{"formula": "rhombohedral MgIn2GeO6", "sg": "R3", "xc": "PBEsol", "theoretical density [g/cm3]": 6.345, "mean distance to the closest neighbouring atom [Å]": 1.972, "length of lattice vector a [Å]": 5.260, "lattice parameter c [Å]": 13.84, "average distance from the Mg site to its 3 nearest neighbors [Å]": 2.026}
{"formula": "orthorhombic In3B5N8", "sg": "Imm2", "xc": "PBE+D3(BJ)", "mean atomic volume [Å³/atom]": 10.6}